Crystal, Space group, Case, Theory, Remark, Result
H/Si0.5Ge0.5(100)-(2×1) with 1 H on every dimer atom, -, "reaction Si-H* + WF6 → Si-WF5* + HF (ligand exchange on a hydrogen-ended surface), 1.22 nm² cell", transition-state theory on HSE06-D3(BJ)//r2SCAN+rVV10, not checked against measurements; a higher saddle may lie on the way; one random arrangement of the alloy, "log10 of the rate constant of crossing the barrier in s⁻¹ (from the adsorbed state, 300 °C) -3.2; log10 of the rate constant of crossing the barrier in s⁻¹ (from the adsorbed state, 400 °C) -0.9"
"ZnO:F (P63mc, [F] = 2.6×10²¹ cm⁻³, 6.25% of O sites)", -, "periodic array of neutral dopants, at the undoped r2SCAN lattice, no spin-orbit coupling", TASK on r2SCAN geometries, not checked against measurements, Fermi level above the conduction band edge (undoped host with as many electrons in rigid bands) 1.711 eV; density of states at the Fermi level (undoped host with as many electrons in rigid bands) 3.2e+21 per eV per cm³
monoclinic Sn2Cu2Sr, "C2/m, no. 12", "r2SCAN structure, axes b < c < a", DFT-HSE06, -, "product ρλ of resistivity and mean free path (constant mean free path, from the conductivity's mean over directions) 16.0 ×10⁻¹⁶ Ω m²"
uncovered (111) face of iridium, -, "surface Ir atom (bonded to 9 Ir, and to Cl and Al of the adsorbate; 0.1 Å above the adsorbate-free surface's top heavy atom) beside intact adsorbed AlMeCl2, coverage 0.98 per nm²", r2SCAN+rVV10, -, shortest bond length Ir-Ir 2.70 Å; longest bond length Ir-Ir 2.81 Å; bond length Ir-Cl (to the adsorbate) 2.49 Å; bond length Ir-Al (to the adsorbate) 2.92 Å